First-principles data

| Compound | Space group | System | Functional | net spin moment [μB/atom] |
|---|---|---|---|---|
| SrBiFeNbO6 | R3 | -2.25% biaxial strain in the (0001) plane, other dimensions held | rSCAN | 0.40 |
| Ba$_2$CuFeO$_3$S | P4/nmm | lattice parameters set to Sr$_2$CuFeO$_3$S values | GGA-PBEsol | 0.53 |